First-principles data

r2SCAN+D3(BJ) predicts that a neutral Au-on-vanadium antisite defect (Au_V) in V6AuSi (space group Pm-3, cubic) (cell size N_atoms = 32) (remark: doubtful) has a density of states N(E) averaged over approximately E_F ± 0.4 eV of 1.008 states/eV per atom, a spin polarisation near the Fermi level of -2.08 %, a net magnetic moment of the simulation cell (spin only) of 6.149 μ_B and a largest atomic spin magnetic moment of 0.804 μ_B. r2SCAN+D3(BJ)+SOC gives a neutral Pt vacancy defect (VPt) (next to 6 Ag and 6 Pt) in Pt3Ag2 (space group R-3m, rhombohedral) (cell size N_atoms = 35) a density of states N(E) averaged over approximately E_F ± 0.4 eV of 0.745 states/eV per atom. AM05 predicts that Al-site In (InAl) in Ni2Cu3Al3 (space group P-62m, hexagonal) (1/9 substitution) has a density of states N(E) averaged over approximately E_F ± 0.4 eV of 0.297 states/eV per atom. TASK gives MgY2Al (space group P4/mmm) a density of states N(E) averaged over approximately E_F ± 0.4 eV of 0.567 states/eV per atom.